Simulation summary

- α-cristobalite SiO2(101) slab with single (Q3) silanols at a coverage of 4.9 nm⁻², O atom (in C4H11O2Si; bonded to H and Si; accepting an H bond from O, donating an H bond to O) of the adsorbed product of the step O-Si(nPr)(OMe)2* + H2O → O-Si(nPr)(OH)(OMe)* + MeOH (earlier: Si(nPr)(OMe)3 binds at O-H and loses OMe as MeOH), adsorbed at an areal density of 0.61/nm²: PBEsol ΔSCF on r2SCAN+rVV10 geometries (remark: its lab check passed, but had no case like this; the product may have lower forms) O 1s core ionization energy (relative to the vacuum level of the surface with no adsorbate, calibrated using one experimental peak) 538.31 eV, O 1s core-level shift with respect to the substrate line 0.37 eV
- CuAu-type In0.5Ga0.5As, Sb_Ga, In and Ga in alternate (001) planes (the real alloy is mostly random), charge +2, atom: In with 4 As at 2.61 to 2.67 Å, 4.2 Å from the defect: HSE06 ΔSCF on r2SCAN geometries (remark: such values missed their lab check, which had only other elements; one k-point can split like atoms by about 0.3 eV) In 3d core-level shift relative to the perfect crystal 0.49 eV
- gas-phase dissociative electron attachment e⁻ + BH2(NEt2) → BH2 + NEt2⁻: CCSD(T)//ωB97X-D3(BJ) (remark: not checked against measurements) thermodynamic threshold (T = 0 K) 4.89 eV
- extra ruthenium atom in porous organosilicate glass (SiCOH) with a 2:3 methyl-to-Si ratio, net charge -1, Fermi energy at midgap, cell average over ground-state sites: r2SCAN+rVV10 on r2SCAN geometries (remark: not checked against measurements; the glass is a bond-switching model) heat of solution relative to bulk Ru 6.15 eV, solution energy (atomic Ru reference) -0.53 eV